r2SCAN predicts that a (010)-oriented AuLaPdSn₂ surface (P2₁/m) (6.9 Å thick film) (remark: doubtful) has a DOS within ~0.2 eV of E_F of 0.556 states/eV per atom.

r2SCAN+SOC predicts that a neutral Pd-on-Cu antisite (site 1 of 4) in Sc3PdCu8 (P3m1) (36-atom cell, from the pure elements) (remark: doubtful: it includes the strain energy of another functional's geometry) has a defect formation energy of -0.82 eV.

MACE-MPA-0 (machine-learned potential) predicts that a (001)-oriented NbNi₂Pt₆ surface (C2/m) (11.5 Å thick film) has a surface energy of 1.74 J/m^2.

r2SCAN predicts that Al₃CoRh₂ (P4/mmm) (remark: without LO-TO splitting) has a highest-frequency Γ mode without LO–TO splitting of 424 cm⁻¹.

r2SCAN predicts that a neutral vacant O site (site 3 of 4) in CuO₈P₂Zn₂ (P1̄) (supercell size: 26 atoms) has a maximum displacement of a host atom from its unrelaxed position of 0.317 Å.

vdW-DF3-opt1 predicts that a (100)-oriented Al₂LaPtRh surface (P4/nmm) (8.7 Å thick film) (remark: doubtful: it includes the strain energy of another functional's geometry) has a surface energy of 1.58 J/m^2.

r2SCAN predicts that a (001)-oriented N₂WY surface (Pnma) (10.4 Å thick film) has a surface energy of 2.42 J/m^2.

optB88-vdW predicts that Pd6SnBi2 (Cm) has a DOS within ~0.4 eV of E_F of 0.391 states/eV per atom.

r2SCAN predicts that a neutral H interstitial in MgPd14In (P4/mmm) (32-atom cell) has a DOS within ~0.4 eV of E_F of 1.077 states/eV per atom.

HISS predicts that the (100) surface of Y5SnSe4 (I4/m) (18.3 Å film) has a work function of 2.72 eV.

r2SCAN+rVV10 predicts that a Sr substitutional on Bi in rhombohedral BFO (1/8 substitution) has a net spin magnetisation per cell of 1 μB and a maximum local spin moment of 3.881 μB.

PBEsol gives a (101̄0)-oriented AsGa₂Ti₆ surface (P6̄2m) (12.1 Å thick film) a work function of 4.11 eV.